Crystal	Symmetry	Case	Method	Remark	Result
monoclinic Sn4SSeTe2	Pm, monoclinic	-	rev-vdW-DF2	-	volume 29 Å³ per atom
PdPtGeSi	Pmc21	1 + 1 superlattice	MACE-MPA-0 (machine-learned potential)	-	elastic Debye temperature 294.1 K
trigonal Hg2Zn2SeSTe2	P3m1, trigonal	superlattice with a 1 + 1 repeat	PBEsol	-	volume 28 Å³ per atom
triclinic MgZnSi2S6	P1, triclinic	superlattice with a 1 + 1 repeat	PBEsol	-	bulk modulus 32 GPa
WSSe	-	2D form, 180°-twisted bilayer, S-on-W stacking	PBE	doubtful	electron affinity 3.2 eV
tetragonal Cu2MnSnSe2S2	P-421m, tetragonal	superlattice with a 2 + 2 repeat	PBEsol	-	net moment 0.6 μB per atom
Al2GeI2	-	2D form, bilayer, parallel stacking, I over Ge	PBE+D3(BJ)	-	work function 4.5 eV
rhombohedral Mo2TeSSe2	R3m, rhombohedral	superlattice with a 1 + 1 repeat	LDA	-	hole mass (harmonic mean over directions) 0.969 m_e; shear modulus (Hill average) 37.09 GPa; Young's modulus (Hill average) 90.51 GPa; elastic constant C11 191.8 GPa; elastic constant C12 47.46 GPa; elastic constant C13 17.81 GPa